DFT results

r²SCANh predicts that F₂OTh (Pnma, no. 62) has a formation energy of -4.35 eV per atom. Measurements on F2OTh (phase not stated) find a formation enthalpy of -1665.2 kJ/mol (298 K). r2SCAN gives SrLaAu2Si2 (P-6m2) (no spin) a shear modulus of 37 GPa and a Young's modulus of 96 GPa. r2SCAN gives Cl₄KMn (R3̄, no. 148) a magnetic moment of 0.67 μB per atom. HSE06 predicts that Na₃S₄Ta (P4̄3m, no. 215) has a magnetic moment of 0.00 μB per atom.